Simulation summary

crystal & space group & case & functional & remark & isotropic ²⁷Al HFCC [MHz] & ²⁷Al dipolar hyperfine coupling b (A_∥ = a_iso + 2b) [MHz] \\
\hline
wurtzite aluminum nitride & P6₃mc & Y atom occupying an Al lattice site adjacent to a Zn atom occupying an Al lattice site, charge 0, spin 1/2, about Cs symmetry, nucleus: Al with 4 N at 1.85 to 1.91 Å, 3.38 Å from the atom with the most spin, mean of 2 alike & DD-PBE0 on HSE06 geometries & the isotropic part lacks core polarization & -3.08 & 0.38 \\
alpha-aluminum oxide & R3̄c & F atom occupying an O lattice site adjacent to a Zr atom occupying an Al lattice site, charge -1, spin 1/2, about C1 symmetry, nucleus: Al with 5 O at 1.81 to 2.06 Å, 2.67 Å from the atom with the most spin & DFT-HSE06 & the isotropic part lacks core polarization & 112 & 8.84 \\